{"compound": "tetragonal NbTaRb2O6", "space_group": "#123", "system": "+5.4% shear, axes [110] and [001]", "method": "HSE06@PBE", "calculated smallest direct gap [eV]": 3.616}